Computed values

Crystal; Symmetry; Case; Functional; Work function [eV]
Sr₃ZnAl₄; Pmmn; (110) surface; DFT (r2SCAN); 2.59
Nb₅Sn; Cmmm; (151) surface; DFT (r2SCAN); 4.22
FeCo₄Al; C2/m; (101) surface; DFT (r2SCAN); 4.79
LaAg4Ga2; Cmmm; (010) surface; DFT (r2SCAN); 3.78
EuRuB₄; Pbam; (041) surface; DFT (r2SCAN); 3.72
ScO; Pmmn; (101) surface; DFT (r2SCAN); 3.22
GdAl2; Fd-3m; (311) surface; DFT (r2SCAN); 3.62
GdZnGa; P6₃/mmc; (112̄4) surface; DFT (r2SCAN); 3.53
Zr₆MnZn₅; Immm; (100) surface, non-spin-polarized; DFT (r2SCAN); 4.01
Sc₂TlC; P6₃/mmc; (101̄2) surface; r2SCAN+rVV10; 3.26
YRh₂B₂C; I4/mmm; (101) surface; DFT (r2SCAN); 3.23
Mn3Sn; Fm-3m; (110) surface; DFT (r2SCAN); 4.38
La2Pt4Ga3; Cmce; (111) surface; DFT (r2SCAN); 3.08
AuCu3-type YbSn₃; -; (111) surface; DFT (r2SCAN); 3.86
ditantalum silicide; I4/mcm; (332) surface; DFT (r2SCAN); 4.31
Hf₃Zr₂Si₄; P4₁2₁2; (101) surface; DFT (r2SCAN); 4.43
La₃Sb₂S; Fddd; (102) surface; r2SCAN+rVV10; 3.09
LuPdGa2; Cmcm; (041) surface; r2SCAN+rVV10; 4.06
La₅AlTe₄; I4/m; (110) surface; DFT (r2SCAN); 2.85
Ba₄SnSb; I4₁/amd; (111) surface; DFT (r2SCAN); 1.97
Li₅Mg₂Ag₅; C2/m; (100) surface; DFT (r2SCAN); 3.00
Fe₅C₂; C2/c; (201) surface; DFT (r2SCAN); 4.37
BiIn₃Te₂; I4/mmm; (001) surface; r2SCAN+rVV10; 4.34
Zr₂Ir; I4/mcm; (111) surface; DFT (r2SCAN); 3.84